Computed values

Q: What does DFT-r2SCAN give for TiV$_2$CrTc$_2$ in Cmmm (remark: the magnetic order is undecided)?
A: The largest local moment is 1.93 Bohr magnetons, the magnetisation μ$_{0M}$ is 0.17 T, the abs(P(E$_F$)) is 50 % and the magnetic energy difference ΔE = E$_{other}$ − E$_{FM}$ (lowest-energy other order) is 0.0 meV per magnetic atom.

Task: estimate the DFT-r2SCAN result for the (311) surface of Sr$_3$PbGa$_8$S$_{16}$ in Fddd.
Answer: surface energy σ 0.49 J m-2

Task: estimate the DFT-r2SCAN result for the (001) surface of LaNi$_2$As$_2$ in Pnma (spin polarization neglected).
Answer: work function Φ 4.29 eV

Task: estimate the DFT-r2SCAN result for the (02$\bar{1}$) surface of Ni$_2$Pd$_4$Cu$_3$In$_3$ in P$\bar{1}$ (spin polarization neglected).
Answer: work function Φ 4.64 eV

Task: estimate the DFT-r2SCAN result for Y$_3$AgCu$_2$Se$_6$ in P31m.
Answer: total magnetic moment per atom 0.00 μB per atom

Q: What does DFT-r2SCAN give for the (102) surface of PaTa in P4/nmm?
A: The surface energy σ is 1.88 J m-2.

Q: What does DFT-r2SCAN give for Ba$_5$Ru$_6$O$_{24}$ in P$\bar{1}$?
A: The K$_0$ is 33 GPa.

Task: estimate the DFT-r2SCAN result for Hf$_3$Zr$_3$Os$_4$Hg$_3$ in I4mm.
Answer: crystal density 14.64 g/cm³, ΔE vs. competing phases 53 meV atom⁻¹, cohesion energy 5.86 eV per atom and electronic density of states at the Fermi level N(E$_F$) 0.48 per eV per atom